Computed values

We ran rev-vdW-DF2 on Pt(CH3)(CO) on the Si-terminated PtSi(011) surface (axes b < a < c) (remark: a pose with a barely broken bond is lower; some starts fell apart, so it may be short-lived) and found that its shortest bond from adsorbate Pt to surface Si is 2.36 Å, its shortest bond from adsorbate Pt to surface Pt is 2.79 Å, its longest Pt-C bond length within the adsorbate is 2.14 Å, its longest C-H bond length within the adsorbate is 1.10 Å and its C-O bond length within the adsorbate is 1.15 Å.